Calculated properties

compound; symmetry; system; theory; remark; result
the gas-phase dissociation Mg(OH)(acac) → Mg(OH) + acac; -; acac: acetylacetonato; ωB97M-V//ωB97X-D3(BJ); not checked against measurements; bond strength (BDE, 0 K) 5.20 eV
CH₃CH(CH₃)NCHCHNC(CH₃)CH₃(ads) on Ni₂Al₃(101̄1) with Al termination; -; -; rev-vdW-DF2; -; "net charge of the adsorbed species by Bader analysis -2.45 e; adsorbate-induced work function change, one adsorbate per 1.93 nm² -0.30 eV; maximum harmonic vibrational wavenumber of the adsorbate 3067 cm-1"
the gas-phase protolysis RuF5 + HCOOH → Ru(HCOO)F4 + HF; -; -; PBE0-D3(BJ)//ωB97X-D3(BJ); the same calculation in ωB97M-V missed its lab check on transition metals' reaction enthalpies; H(products) − H(reactants) at 298 K -84.5 kJ mol⁻¹
cubic In₂O₃; -; Se_O defect, net spin 1 μB at charge +5 and 0 μB at charge +4; DD-r2SCAN; "it has rearranged away from the named sites; one charge is never the lowest (negative U); an unsure charge correction; such values missed their lab check"; vertical luminescence energy for conduction-band electron capture, initial defect charge +5 1.90 eV
a-InGaZnO (In:Ga:Zn = 1:3:2); -; "Zn atom (bonded to 4 O; 3.62 Å from the defect) at an O vacancy holding two H (charge 0; as two H on metals; the missing O was bonded to 2 Ga and 2 Zn; nearest metals Zn at 1.9 Å, Ga at 2.0 Å, Ga at 2.1 Å, Zn at 2.4 Å and Zn at 3.4 Å)"; r2SCAN meta-GGA; "not checked against measurements; a learned potential made the glass; with the core hole its sign may differ"; "initial-state Zn 1s core-level shift (CLS) from the mean Zn binding energy in the defect-free film 0.14 eV; initial-state Zn 1s core-level binding energy shift relative to the same atom in the defect-free structure -0.11 eV"
bare, unpassivated (001) surface of the monoclinic polymorph of HfO₂; -; "surface Hf atom (bonded to 6 O; 0.9 Å below the adsorbate-free surface's top heavy atom) beside intact adsorbed Ru(EtCp)2, coverage 0.95 per nm²"; r2SCAN+rVV10; "the surface is metastable, as it has a lower form; partly dissociated, with a bond stretched by over 18%; a bond of the surface opens"; "shortest Hf–O bond length 2.07 angstrom; longest Hf–O bond length 2.27 angstrom"
reaction AlH(Me-amd)* → Al(Me-amd)* + H* on Al/Cu-terminated η2-CuAl(001) (axes b < c < a); -; Me-amd: N,N'-dimethylacetamidinate; harmonic transition-state theory on optB88-vdW//rev-vdW-DF2; "the same calculation in rev-vdW-DF2 missed its lab check on barriers; the barrier may be too low, as DFT didn't follow the whole path"; "log10 of the forward rate constant in s⁻¹ at 200 °C -0.9; log10 of the forward rate constant in s⁻¹ at 300 °C 1.9; log10 of the forward rate constant in s⁻¹ at 400 °C 3.9; log10 of the reverse rate constant in s⁻¹ at 300 °C, per site at unit coverages 7.5"
amorphous indium gallium oxide with an atomic In:Ga ratio of 1:5; -; "Ga atom (bonded to 5 O; to 4 O without the defect; 4.00 Å from the defect) at interstitial H (charge +1; as a hydroxyl; nearest metals Ga at 2.4 Å, Ga at 2.5 Å, Ga at 2.9 Å, In at 3.0 Å and Ga at 3.1 Å)"; HSE06 on r2SCAN geometries; "such values missed their lab check; a learned potential made the glass; includes a lasting rearrangement of the glass"; ⁷¹Ga quadrupole coupling constant (C_Q) -21.2 MHz
Ge-for-Ga substitution at a Ga dangling bond with three N back-bonds near the interface of SiO₂ on polar GaN surfaces; -; 0.6 Å into the GaN from interface 1, the Ga face, (0001), of GaN against SiO2; HISS; "one site in one model; the defect moves or rebonds away from this site; the same calculation in HSE06 missed its lab check"; energy of the +2/+1 transition level relative to the valence-band edge of GaN 1.59 eV
ZnSe; -; Al_Zn defect, charge +1, no free-carrier scattering, 1e20 defects/cm³; PBEsol (partly with r2SCAN force constants) + T-matrix and Boltzmann transport; "the same calculation in r2SCAN missed its lab check on dopants that give free carriers; the defect's scattering is probably a little low"; "average rate of phonon scattering by defects at 0.5 THz 0.012 ns⁻¹; average rate of phonon scattering by defects at 1 THz 0.23 ns⁻¹; average rate of phonon scattering by defects at 1.5 THz 3.0 ns⁻¹; average rate of phonon scattering by defects at 2 THz 26 ns⁻¹; average rate of phonon scattering by defects at 3 THz 36 ns⁻¹"
V_O with 2 added F near the a-HfO₂/a-SiO₂ interface; -; 2.7 Å into the amorphous HfO2 from interface 1; HSE06 hybrid DFT; "one site in one model; shallow levels aren't counted; includes a wider rearrangement of the stack"; "energetically favored charge state with the Fermi level at the top of the valence band of amorphous HfO₂ 2 e; stable charge q with the Fermi energy at the amorphous HfO₂ conduction-band edge 0.00 e"
2H-WSe2; P63/mmc; O on Se's site next to P on Se's site, 2H polytype, at the measured lattice, charge 0, C1 symmetry, local vibrational mode: the 2nd highest of 7; r2SCAN meta-GGA; -; "mode frequency (harmonic) 493 cm-1; harmonic frequency ω with the defect oxygen atom labeled as ¹⁸O instead of ¹⁶O 466 cm-1"